Computed values

| compound | symmetry | case | functional | remark | result |
|---|---|---|---|---|---|
| θ-aluminum(III) oxide | C2/m | Be interstitial defect (Beᵢ), in the lowest-lying minimum on its diffusion path | r2SCAN meta-GGA | a rival form or path lies close; not checked against measurements | defect relaxation volume in charge state +2 at EF = E_VBM 5.5 Å³; Ω_rel for q = +2 with EF at the conduction-band minimum 19.9 Å³ |
| α-quartz silicon(IV) oxide | - | C-Al pair (C_{Si}–Al_{Si}), lowest-energy configuration for each charge state | DD-r2SCAN | not checked against measurements | relaxation volume ΔV_rel of the 0 charge state 0.8 Å³ |
| wurtzite gallium mononitride | - | S-B pair (S_{N}–B_{Ga}), lowest-energy configuration for each charge state | DD-r2SCAN | not checked against measurements | defect relaxation volume in charge state +1 at EF = E_VBM 0.1 Å³; Ω_rel for q = +1 with EF at the conduction-band minimum 6.2 Å³; slope of defect formation energy vs. (001) biaxial tensile strain, charge state +1, Fermi level at VBM -48 meV/%; strain sensitivity of the defect formation energy under [100] uniaxial tensile stress, signed minimum over orientations (q = +1, Fermi level at VBM) -38 meV/%; max ∂E_form/∂ε for [100] uniaxial stress, tension positive, maximum taken over orientations, charge state q = +1, εF = VBM 28 meV/% |
| wurtzite zinc monoxide | - | Re dopant on a Zn site (Re_{Zn}), lowest-energy configuration for each charge state | DD-r2SCAN | not checked against measurements | defect relaxation volume in charge state +2 at EF = E_VBM 11.6 Å³; Ω_rel for q = +2 with EF at the conduction-band minimum 16.6 Å³; slope of defect formation energy vs. (001) biaxial tensile strain, charge state +2, Fermi level at VBM -216 meV/%; strain sensitivity of the defect formation energy under [100] uniaxial tensile stress, signed minimum over orientations (q = +2, Fermi level at VBM) -84 meV/%; max ∂E_form/∂ε for [100] uniaxial stress, tension positive, maximum taken over orientations, charge state q = +2, εF = VBM -9 meV/% |